Calculations on a C atom (in C8H8O2Ru; bonded to H, 2 C and Ru; C-C 1.42 to 1.43 Å, C-Ru 2.16 Å; one of 2 alike) of the adsorbed product of the step Ru(chd)(CO)3 → Ru(chd)(CO)2* + CO (chd = 1,3-cyclohexadiene) on (0001)-oriented β-Si3N4 with surface concentrations of 6.0 × 10¹⁴ NH2/cm² and 6.0 × 10¹⁴ NH/cm² (areal coverage of 0.67 per square nanometer) with r2SCAN+rVV10 (remark: the product may have lower forms) yield a carbon–hydrogen bond length of 1.08 angstrom and a vertical offset Δz from the highest non-H atom of the pre-adsorption surface of 4.0 angstrom.
Calculations on the reaction Ir(CH2CHCHCH2)(Cp)* → Ir(cyclo[CCHCHCHCH])(CH2CHCHCH2)* + H* on Ir(211) with RPBE//rev-vdW-DF2 (remark: the barrier may be far too high, as the path may not begin at the reactant's lowest pose; DFT didn't follow the whole path) yield an activation barrier relative to the adsorbed reactant of 0.65 eV and an apparent activation energy relative to the gas-phase reactant of -1.19 eV.
Calculations on SrAl2H2 [P-3m1, #164] (r2SCAN-relaxed structure) with DFT-PBEsol yield a specific Sharvin conductance, (0001) plane of 0.0703 ×10¹⁵ S/m², a specific Sharvin conductance, (10-10) plane of 0.0854 ×10¹⁵ S/m², a specific Sharvin conductance, (11-20) plane of 0.0850 ×10¹⁵ S/m² and a specific Sharvin conductance, (10-11) plane of 0.0794 ×10¹⁵ S/m².
Calculations on an In atom (bonded to 5 O and 1 H; to 6 O without the defect; 2.13 Å from the defect) at an O vacancy holding one H (charge +1; as H on metal; the missing O was bonded to 4 In; nearest metals In at 2.2 Å, In at 2.3 Å, In at 2.4 Å, In at 2.5 Å and In at 3.7 Å) in amorphous In-Ga oxide (In:Ga = 1:1) with DFT-r2SCAN (remark: such values missed their lab check, which had only other elements; a learned potential made the glass) yield an indium-115 quadrupolar coupling C_Q of -271 MHz and an asymmetry ηQ of the quadrupole coupling tensor of 0.89.
With PBE0-D3(BJ)//ωB97X-D3(BJ), we obtain for the gas-phase dissociative electron attachment e⁻ + Rh(allyl)3 → Rh(allyl)2⁻ + allyl (remark: not checked against measurements) a thermochemical reaction threshold ΔE(0 K) of 0.53 eV.
Calculations on a Sb-on-Ga substitution in alpha-Ga2O3 [R-3c, #167] with DFT-r2SCAN (remark: this charge state isn't settled) yield a nearest-neighbor Sb-O distance (charge state +2) of 1.95 angstrom, an off-center displacement of Sb (charge state +2) of 0.09 angstrom, a nearest-neighbor Sb-O distance (charge state +1) of 2.07 angstrom, an off-center displacement of Sb (charge state +1) of 0.04 angstrom, a nearest-neighbor Sb-O distance (charge state 0) of 2.15 angstrom and an off-center displacement of Sb (charge state 0) of 0.20 angstrom.
Calculations on a pair of neutral Al and Ag atoms in vacuum (lowest state identified, spin-unrestricted SCF) with scalar-relativistic r2SCAN yield a number of spin-up minus spin-down electrons with the atoms 1.8 Å apart of 0.00, a number of spin-up minus spin-down electrons with the atoms 2 Å apart of 0.00 and a number of spin-up minus spin-down electrons with the atoms 2.2 Å apart of 0.00.
With transition-state theory on rev-vdW-DF2//r2SCAN+rVV10, we obtain for the reaction PhCOOH → C7H5O2* + H* (by O-H scission; PhCOOH = benzoic acid) on bare W(110) (1.13 nm² cell, gas at 10 Pa) (remark: this method missed its lab check on sticking probabilities) a lg(r_net / s⁻¹) per site, competing pathways excluded, T = 150 °C of 4.4, a lg(r_net / s⁻¹) per site, competing pathways excluded, T = 250 °C of 4.3, a lg(r_net / s⁻¹) per site, competing pathways excluded, T = 350 °C of 4.3 and a lg(r_net / s⁻¹) per site, competing pathways excluded, T = 450 °C of 4.2.
With transition-state theory on rev-vdW-DF2//r2SCAN+rVV10, we obtain for the reaction C4H12NOSi* + H2 → C4H13NOSi + H* at a full inhibitor layer of bis(dimethylamino)dimethylsilane (bound by SiMe2(NMe2)2 + H* → SiC4H12N* + C2H7N; 1.8 per nm²) on a-Al2O3 slab with 7.2 surface OH per nm² (supercell area 1.11 nm², p_gas = 10 Pa) (remark: r2SCAN+rVV10 missed its lab check on layers' densities and losses; an unconfirmed saddle; one patch of a glass that a learned potential made; the slab has a lower form; with estimated vibrations) an Arrhenius activation energy of the reaction from the adsorbed state at 250 °C of 1.89 eV, a log10 of the first-order rate constant for reaction of the adsorbed species, in s⁻¹, at 250 °C of -5.0 and a log10 γ (γ = reaction probability per collision) at 250 °C of -21.1.
With r2SCAN + a Boltzmann size-effect model, we obtain for Ni2In3 [P-3m1, #164] ((11-20) single crystal, transport along [0001], fully diffuse surface scattering (p = 0)) (remark: not checked against measurements; its bulk resistivity comes from a calculation that missed its lab check) a thin-film resistivity at 295 K and 5 nm thickness of 20.4 μΩ·cm, a thin-film resistivity at 295 K and 10 nm thickness of 15.8 μΩ·cm and a thin-film resistivity at 295 K and 20 nm thickness of 12.9 μΩ·cm.
Calculations on gaseous BMe(OMe) (name: methoxo(methyl)boron) with binary-encounter-Bethe (BEB) theory on Hartree-Fock orbitals with an ωB97M-V threshold (remark: not checked against measurements) yield a Maxwellian EII rate coefficient at kT_e = 2 eV of 4.4e-16 m³/s, a Maxwellian EII rate coefficient at kT_e = 3 eV of 2.4e-15 m³/s, a Maxwellian EII rate coefficient at kT_e = 5 eV of 1.2e-14 m³/s and a Maxwellian EII rate coefficient at kT_e = 10 eV of 6.1e-14 m³/s.
With CCSD(T)//ωB97X-D3(BJ), we obtain for the gas-phase dissociative ionization e⁻ + RuOF → RuO + F⁺ + 2 e⁻ (remark: not checked against measurements; some of this molecule's thresholds have a large triples correction; a ground state's spin is unsure) a thermochemical reaction threshold ΔE(0 K) of 22.16 eV.
Calculations on the O_Co defect 1.9 Å beneath the Co/Si-terminated (110) surface of CoSi2 (O displaced from the lattice site after relaxation) with RPBE on rescaled rev-vdW-DF2 geometries (remark: the same calculation in rev-vdW-DF2 missed its lab check on pure metals; metastable, as the impurity lies over 1 eV lower away from the site) yield a substitution energy E_sub with μ_O = E(H2O) − E(H2) in the gas phase and μ_Co from FM bulk Co of 2.21 eV and an energy of segregation from the corresponding site 3.8 Å deep to this site (negative if favorable) of -0.03 eV.
With r2SCAN-D4//PBE0-D3(BJ), we obtain for the gas-phase reaction Zr(NMe2)3(StBu) → Zr(NMe2)3(SH) + Me2C=CH2 (remark: not checked against measurements) a reaction enthalpy at 298 K of 62.6 kJ/mol.
Calculations on the hydrolysis of the Ge–H bond in the germanium cluster model Ge(GeH3)2(OH)–H in aqueous solution (+3 explicit H2O, pure H2O, direct, no adduct) with PBE0-D3(BJ)/SMD//B3LYP-D4 (remark: this method missed its lab check) yield a Gibbs free energy of association of the separated reactants into the reactant complex at 25 °C of 9.1 kJ/mol, a ΔG‡ vs. separated reactants (Ge–O formation, Ge–H cleavage, 3 H transfers, 25 °C) of 147.9 kJ/mol and a G(product complex) − G(separated reactants) at 25 °C of 1.0 kJ/mol.
With r2SCAN with HSE06 band edges, we obtain for a P-on-O substitution in B-Nb2O5 (Wyckoff site 4e with 2 Nb neighbors at an average distance of 1.93 Å, chemical potentials set to those of the pure elements) (remark: a lower state may be missing; an unsure finite-size correction; not checked against measurements) a formation energy with the Fermi level at midgap of -2.13 eV and an energetically most favorable charge state, Fermi level halfway between VBM and CBM of 7 e.